DFT results

At the HSE06 hybrid DFT level, monoclinic Mn$_3$Cu$_2$IrSi$_6$ [C2/m, no. 12] shows a density of electronic states g(E) within roughly 0.4 eV on either side of the Fermi level of 0.257 states/eV per atom, a shear modulus (VRH average) of 44.68 GPa, a VRH Young's modulus of 125.5 GPa, a Poisson's ratio (Voigt–Reuss–Hill average) of 0.405, a longitudinal sound speed in the polycrystalline material of 5.928 km s⁻¹ and a polycrystalline transverse sound velocity of 2.374 km s⁻¹.
At the r2SCAN meta-GGA level, orthorhombic Ta$_6$MoW$_4$Fe [Imm2, no. 44] shows a density of electronic states g(E) within roughly 0.4 eV on either side of the Fermi level of 0.585 states/eV per atom.
According to r2SCAN meta-GGA, orthorhombic LiMnAsO [Pmma, no. 51] has a density of electronic states g(E) within roughly 0.4 eV on either side of the Fermi level of 0.087 states/eV per atom and a largest local magnetic moment (spin contribution) of 3.085 μ_B.
At the r2SCAN meta-GGA level, trigonal Pt$_3$Ni$_4$Ge$_4$ [P3m1, no. 156] (ε_[0001] = +0.8%, uniaxial) shows a density of electronic states g(E) within roughly 0.4 eV on either side of the Fermi level of 0.415 states/eV per atom, a strain energy E$_s$ of 0.255 meV per atom and a uniaxial stress (tension positive) of 0.780 GPa.
At the vdW-DF-cx level, orthorhombic LaY$_2$O$_4$ [Cmcm, no. 63] (fixed LaSc$_2$O$_4$ cell) shows a density of electronic states g(E) within roughly 0.4 eV on either side of the Fermi level of 0.189 states/eV per atom.
According to r2SCAN meta-GGA, La2YNi9 [R-3m] (+3.38% shear strain between [0001] and [1-100]) has a density of electronic states g(E) within roughly 0.4 eV on either side of the Fermi level of 0.926 states/eV per atom, a strain energy E$_s$ of 2.320 meV per atom and a stress in shear of 1.495 GPa.
At the r2SCAN meta-GGA level, monoclinic Mn$_2$Co$_3$Pt$_4$Ni$_3$ [P2/m, no. 10] (under biaxial strain of +1.5% in the (001) plane) shows a density of electronic states g(E) within roughly 0.4 eV on either side of the Fermi level of 0.854 states/eV per atom, a spin polarization near E$_F$ of -52.70 % and a largest local magnetic moment (spin contribution) of 3.719 μ_B.
According to GGA-PBEsol, Y4SiPTe2 [#74] has a density of electronic states g(E) within roughly 0.4 eV on either side of the Fermi level of 0.268 states/eV per atom, a shear modulus (VRH average) of 45.62 GPa, a VRH Young's modulus of 113.4 GPa, a Poisson's ratio (Voigt–Reuss–Hill average) of 0.242, a longitudinal sound speed in the polycrystalline material of 4.978 km s⁻¹ and a polycrystalline transverse sound velocity of 2.903 km s⁻¹.
According to WC, HfMn3Ga8 [P3m1] (at 1.5 GPa) has a density of electronic states g(E) within roughly 0.4 eV on either side of the Fermi level of 0.484 states/eV per atom, a spin polarization near E$_F$ of -6.09 % and a largest local magnetic moment (spin contribution) of 3.579 μ_B.
According to mBEEF, tetragonal CrCu$_3$ [I4/mmm, no. 139] has a density of electronic states g(E) within roughly 0.4 eV on either side of the Fermi level of 0.268 states/eV per atom and a largest local magnetic moment (spin contribution) of 3.657 μ_B.
At the DFT-LDA level, hexagonal La$_5$ZnPb$_3$ [P6$_3$/mcm, no. 193] (under biaxial strain of +1.6% in the (0001) plane) shows a density of electronic states g(E) within roughly 0.4 eV on either side of the Fermi level of 1.075 states/eV per atom.
At the DFT-LDA level, AuCu3-type UIn$_3$ shows a density of electronic states g(E) within roughly 0.4 eV on either side of the Fermi level of 1.644 states/eV per atom and a largest local magnetic moment (spin contribution) of 2.345 μ_B. Measurements on it find an ordered moment of 1 μB (AuCu3 type, for U, neutron diffraction or Mössbauer).